| compound | symmetry | case | functional | remark | result |
|---|---|---|---|---|---|
| HgTiO3 | R-3c | - | HSE | - | calculated bandgap energy 2.8 eV |
| BaYIO6 | P312, no. 149 | - | r²SCAN | - | calculated bandgap energy 3.0 eV |
| BiI3-type VBr3 | - | - | r²SCAN+rVV10 | - | maximum atomic magnetic moment μ_max 1.82 μ_B; magnetisation μ0M 0.00 T |
| LuCu4Ga | F-43m | - | r²SCAN | - | formation energy per atom -0.3 eV atom⁻¹ |
| RbLi6Te | P4/mmm, no. 123 | element: Rb | PET-MAD, harmonic (on a structure that the potential relaxed and DFT didn't) | - | lowest zone-center optical phonon frequency (MLIP, imaginary shown as negative) 37 cm^-1; MLIP highest zone-center phonon frequency without the non-analytical correction 306 cm^-1; lowest cell-doubling zone-boundary phonon frequency (MLIP, imaginary modes shown as negative) -43 cm^-1; most negative phonon frequency (MLIP, 0 if no imaginary modes) -43 cm^-1; maximum phonon frequency (machine-learning potential) 349 cm^-1 |
| RbSO2F | P2_1/m, no. 11 | - | HSE | - | calculated bandgap energy 5.7 eV |
| SrRuH8 | Ccce, no. 68 | - | r²SCAN | - | density 3.53 g/cm^3; E_hull (compound itself excluded from the hull) 20 meV/atom; E_coh per atom 2.97 eV atom⁻¹ |
| NaAsS2 | C2/c | - | r²SCAN | - | electronic dielectric constant 6.48; lowest Γ-point optical vibrational wavenumber 39 cm^-1; max. Gamma-point phonon frequency (incl. LO/TO splitting) 385 cm^-1 |
| K2ZnH4 | Pnma | - | rev-vdW-DF2 | - | density 2.18 g/cm^3; E_hull (compound itself excluded from the hull) -39 meV/atom |
| WSbAsO6 | Pc, no. 7 | - | r²SCAN | - | magnetic moment per atom 0.0 Bohr magnetons per atom |
| Ga2IBr | P-1, no. 2 | - | G0W0@r²SCAN (with r²SCAN's spin-orbit coupling added) | - | calculated Eg^dir (G0W0+SOC) 1.59 eV; calculated difference between the direct and fundamental band gaps (G0W0+SOC) 0.00 eV |
| Hg2SeBr2 | I-4m2 | - | HSE06+D3 | - | calculated smallest direct band-gap energy Eg,dir 1.31 eV; density 6.91 g/cm^3; E_hull (compound itself excluded from the hull) 60 meV/atom |
| Ti2TcSi6 | I4/mmm, no. 139 | - | r²SCAN | - | atomic volume 14 A^3/atom |
| ScNbOs2 | Fm-3m | wavelength: 633, thickness: 10 | r²SCAN, from the optical spectrum | - | Drude plasma frequency 3.15 eV |
| Sr3Cu2(CN2)N2 | P-4m2, no. 115 | temperature: 300 | Boltzmann equation in PET-MAD, on a structure that the potential relaxed and DFT didn't | - | MLIP-BTE fraction of phonon thermal conductivity arising from intermode tunneling at 300 K 12 %; Γ_4ph/Γ_total of heat-carrying modes (300 K, BTE, ML potential) 29 %; phonon mean free path at 50% cumulative lattice thermal conductivity at 300 K (BTE, machine-learning potential) 7.1 nm |
| KNbO2 | P63/mmc | temperature: 300 | Boltzmann equation in PET-MAD, on a structure that the potential relaxed and DFT didn't | - | MLIP-BTE fraction of phonon thermal conductivity arising from intermode tunneling at 300 K 1 %; Γ_4ph/Γ_total of heat-carrying modes (300 K, BTE, ML potential) 12 %; phonon mean free path at 50% cumulative lattice thermal conductivity at 300 K (BTE, machine-learning potential) 33.7 nm |
| Sc3Ti2N5 | R-3m, no. 166 | - | r²SCAN | - | energy width ΔE of the transparent range above the lowest plasmon resonance 0.00 eV; photon-energy span of the hyperbolic band 0.00 eV; metric chroma (C*) 2; CIE L* 50; a* value 1; color coordinate b* -2 |
| wurtzite BP | - | - | r²SCAN | - | magnetic moment per atom 0.0 Bohr magnetons per atom |
| ZrSeS | P-3m1, no. 164 | - | a calculation of masses (PBEsol's bands fitted to HSE06's, without spin-orbit coupling) | - | assured m*_DOS,e (HSE06) 1.96 m₀ |
| ScZrN2 | R-3m, no. 166 | - | r²SCAN | - | energy width ΔE of the transparent range above the lowest plasmon resonance 0.35 eV; photon-energy span of the hyperbolic band 0.00 eV; metric chroma (C*) 71; CIE L* 77; a* value 23; color coordinate b* 68 |
| LiSnP | R-3m, no. 166 | - | r²SCAN, of the electrons alone | - | refractive index 3.248; n_max − n_min 0.512 |
| Hf2Se3S3 | Pm, no. 6 | - | HSE06 with spin-orbit coupling | - | HSE06 direct–fundamental gap difference including SOC 0.18 eV; HSE06 band gap reduction due to spin-orbit coupling 0.05 eV |
| NiSi3P4 | P-43m, no. 215 | - | r²SCAN, of the electrons alone, at long wavelengths | - | n_max − n_min 0.000; refractive index 4.108 |
| RbLiSn2O3 | R-3c, no. 167 | - | r²SCAN+rVV10 | - | magnetic moment per atom 0.0 Bohr magnetons per atom |
| ScRh4Be6 | P-6m2, no. 187 | - | a learned potential, harmonic, on a structure that the potential relaxed and DFT didn't | - | lowest zone-center optical phonon frequency (MLIP, imaginary shown as negative) -179 cm^-1; MLIP highest zone-center phonon frequency without the non-analytical correction 609 cm^-1; lowest cell-doubling zone-boundary phonon frequency (MLIP, imaginary modes shown as negative) -146 cm^-1; most negative phonon frequency (MLIP, 0 if no imaginary modes) -179 cm^-1; maximum phonon frequency (machine-learning potential) 609 cm^-1 |
| PbInCl3 | R3c, no. 161 | - | HSE | - | calculated smallest direct band-gap energy Eg,dir 3.36 eV |
| Ga2GeSe2 | P3m1, no. 156 | - | r²SCAN+rVV10 | - | average electron effective mass 0.13 m₀ |
| Tc4Pt2H | Cm, no. 8 | - | r²SCAN | - | magnetic moment per atom 0.0 Bohr magnetons per atom |
| ZrN2 | I4/mcm, no. 140 | - | r²SCAN+rVV10 | - | formation energy per atom -1.0 eV atom⁻¹ |
| Rb6HgSe4 | P6_3mc, no. 186 | - | a switching path (energies and Berry phases in r²SCAN+rVV10) | - | intrinsic coercive electric field Ec 162.6 MV/cm |
| Zr4RhCu | P4/mmm, no. 123 | - | r²SCAN | - | atomic volume 19 A^3/atom |
| NaLi3(SO4)2 | P21 | - | r²SCAN | without LO-TO splitting | highest phonon wavenumber at q = 0 (without LO–TO splitting) 1195 cm^-1 |